We ran r²SCAN on substitutional Li (Li_Ge) in diamond-cubic germanium (1.85% Li doping) and found that its lattice parameter a is 5.679 Å, its average nearest-neighbor distance at the 4-coordinate dopant site is 2.451 Å and its ΔV_atom/V_atom is 0.193 %.

When Fe incorporated on the Si sublattice (Fe_Si) in sillimanite (Al₂SiO₅) (substitution level 1/4) is calculated with HSE, the lattice parameter a is 7.748 Å, the lattice constant b is 5.805 Å, the unit cell dimension c is 7.525 Å, the average nearest-neighbor distance at the 4-coordinate dopant site is 1.758 Å and the ΔV_atom/V_atom is 1.810 %.